the reaction RuI2* → RuI* + I* on Ru/Si-terminated CsCl-type RuSi(110) was studied in rev-vdW-DF2, where its r(Ru···I) of the scissile bond in the transition structure equals 3.94 Å, its absolute value of the transition-state imaginary frequency, frozen slab equals 30 cm^-1, its net charge on the adsorbate at the saddle point (Bader partitioning) equals -1.03 e and its ΔE<sub>ZPE</sub>‡ for the forward reaction equals -0.01 eV.